Simulation summary

MACE-MPA-0 (machine-learned potential) predicts that AgCu4Hf (F-43m) (remark: without LO-TO splitting) has a highest phonon wavenumber at q = 0 (without LO–TO splitting) of 297 cm^-1.